Calculated properties

According to HSE, SrAl2TiO6 (R-3) (on the lattice of BaAl2TiO6) has a calculated lowest direct band-gap energy E$_{dir}$ of 5.086 eV.

According to GLLB-SC, double perovskite TaAlSr$_{2}$O$_{6}$ (Fm$\bar{3}$m) (+2.4% uniaxial strain along [001], other dimensions held) has a calculated lowest direct band-gap energy E$_{dir}$ of 6.172 eV.